Computed values

1. YSc₃S₄ (space group Cmmm, no. 65): r²SCAN formation energy -2.13 eV per atom
2. NbMnIrGa (space group F-43m, no. 216): r²SCAN dip position in the reflection spectrum 460 nm, reflectance at the dip minimum 45 %
3. BaIrSnGe₂ (space group I4mm, no. 107): r²SCAN spectral reflectance R(λ) at 450 nm 47 %, spectral reflectance R(λ) at 550 nm 43 %, spectral reflectance R(λ) at 633 nm 54 %, spectral reflectance R(λ) at 650 nm 56 %
4. Na₇O₂BrCl₂ (space group I4/mmm, no. 139): r²SCAN energy spacing of the two uppermost valence bands 0.00 eV
5. Hf2BiSb (space group P4mm): r²SCAN Drude plasma frequency 4.32 eV, Fermi velocity vF (rms) 5.61 ×10⁵ m/s, bulk resistivity × electron mean free path 15.6 ×10⁻¹⁶ Ω m², minimum plasma energy ħω_p 3.72 eV, maximum plasma frequency 4.59 eV, electrical resistivity times electron mean free path (ρ·λ) for transport along the best axis 14.5 ×10⁻¹⁶ Ω m²
6. Ba₂Sr₅Zn (space group Pbam, no. 55): r²SCAN resistivity × MFP, worst axis 121 ×10⁻¹⁶ Ω m², spin polarisation of the current -20 %
7. NbPdPt2 (space group Pmmn): r²SCAN shear modulus 91.6 GPa, modulus of elasticity in tension 245 GPa, Poisson's ratio σ 0.34, ρ 15.8 g/cm3, bulk modulus (K) 255 GPa, universal elastic anisotropy index 0.48
8. Sc₅Mg₄Hf (space group P4/mmm, no. 123): r²SCAN resistivity × MFP, worst axis 62.8 ×10⁻¹⁶ Ω m²